Simulation summary

- Hf$_2$ZrTiS$_8$ in P2/m, neutral $\mathrm{Vac_{S}}$ (next to 2 Hf and 1 Zr), supercell size: 24 atoms: PBE+D3(BJ) average nearest-neighbor outward relaxation at the defect site 0.049 angstrom, displacement d$_{max}$ of the most displaced host atom 0.083 angstrom